LiNaO (F-43m, no. 216) / PBEsol (remark: doubtful: the cell and its end members may not have kept one structure) / enthalpy of mixing ΔH_mix from the Fm-3m end members Na2O and Li2O 139.4 meV per atom
Mo3Te8W (P-6m2, no. 187), neutral Te vacancy (V_Te) (site 4 of 4), 36-site supercell, all Δμ = 0 relative to the elemental phases / rev-vdW-DF2 / defect formation enthalpy ΔHf 2.8 eV
Al4CdO8Zn (F-43m, no. 216) / SevenNet-0 (machine-learned potential) / enthalpy of formation -2.5 eV atom⁻¹
ScN, (001) film, about 14 Å thick, with In for the outermost Sc / PBEsol / E_vac − E_VBM 4.1 eV
B20 AlPt(001) surface, d_slab = 9.7 Å / PBEsol / vacuum work function 4.6 eV
BaH4Sr(101) surface (P4/mmm, no. 123), d_slab = 10.6 Å / PBEsol / E_vac − E_VBM 4.1 eV
CNTaTi (R3m, no. 160), Ta-site Sb (Sb_Ta), 1 out of 7 / PBEsol / energy of substitution 6.1 eV
Cu2P2Zr(0001) surface (P-3m1, no. 164), d_slab = 12.2 Å / PBEsol / vacuum work function 4.6 eV